First-principles data

## reaction (Cp)* → CHCHCHCHCH* on Ni-terminated δ-Ni2Si(100) (axes b < a < c)
harmonic transition-state theory on rev-vdW-DF2 results
remark: this method missed its lab check on barriers
log10 of the forward rate coefficient in s⁻¹ at 200 °C: 1.0
log10 of the forward rate coefficient in s⁻¹ at 300 °C: 2.9
log10 of the forward rate coefficient in s⁻¹ at 400 °C: 4.3
log₁₀ of the backward rate constant kb (s⁻¹) at 300 °C: 11.1

## reaction HBr* + O* → OH* + Br* on Si-terminated hexagonal MoSi2(10-11)
optB88-vdW//rev-vdW-DF2 results
remark: the same calculation in rev-vdW-DF2 missed its lab check
reaction barrier referenced to the separately adsorbed reactants: 0.19 eV

## bare W(110), reaction MoCl5 → MoCl4* + Cl* at a full inhibitor layer of acetic acid (bound by AcOH → C2H3O2* + ½ H2; 7.4 per nm²), 1.48 nm² cell, gas at 10 Pa
transition-state theory on r²SCAN+rVV10 results
remark: not checked against measurements; each molecule is taken to wait as the bound ion; from a constrained structure, not a true saddle; the adsorbed precursor is ionized, so this holds only at about one per cell; the final products' energy is unknown; the inhibitors move aside, over an unknown barrier; with estimated vibrations
log10 of the net rate per site in s⁻¹ at 250 °C, ignoring competing reactions: -25.6
log10 of the net rate per site in s⁻¹ at 400 °C, ignoring competing reactions: -17.8
log10 of the net rate per site in s⁻¹ at 550 °C, ignoring competing reactions: -14.6

## the gas-phase reaction Si(CH3)3(N(CH3)2) + Si(NH2)(OSiH3)3 → Si(CH3)3(NH2) + Si(OSiH3)3(N(CH3)2), second reactant: a molecular model of an amino group on oxide; surface modeled: silicon oxynitride
ωB97M-V//ωB97X-D3(BJ) results
remark: not checked against measurements
molar reaction enthalpy ΔrH at T = 298 K: -3.2 kJ mol⁻¹
ΔG_rxn (100 °C, 1 bar): -2.8 kJ mol⁻¹
ΔG_rxn (200 °C, 1 bar): -2.7 kJ mol⁻¹
ΔG_rxn (300 °C, 1 bar): -2.6 kJ mol⁻¹
ΔG_rxn (400 °C, 1 bar): -2.5 kJ mol⁻¹